Calculated properties

Ra2CdAs2 (#62) by DFT-HSE06 → calculated smallest direct gap 0.66 eV
V3Ir5 (#65) by DFT-PBE → highest magnetic moment on any atom 0.27 μB, magnetic polarization J 0.00 T, Fermi-level spin polarization magnitude 0.0 %, magnetic energy difference ΔE = E_other − EFM (lowest-energy other order) -1 meV per magnetic atom
BaPbTeO6 (#149) by DFT-r2SCAN → volume 17 Å^3/atom
PbPdF4 (#131) by DFT-r2SCAN → ΔEf -1.9 eV/atom
Lu3RhO6 (#146) by DFT-HSE06 → calculated smallest direct gap 3.93 eV
Li13Zn5Si2 (#160) by DFT-PBE → volumetric mass density 2.61 g/cm3, energy above the convex hull of competing phases 30 meV/atom, atomisation energy per atom 1.97 eV/atom, density of states at the Fermi level 0.36 per eV per atom
Li2MnAlTe4 (#82) by DFT-PBE → total magnetic moment per atom 0.5 μ_B/atom
BaPbV2O6 (#225) by DFT-PBE → volumetric mass density 7.45 g/cm3, energy above the convex hull of competing phases 153 meV/atom, atomisation energy per atom 5.69 eV/atom, density of states at the Fermi level 0.34 per eV per atom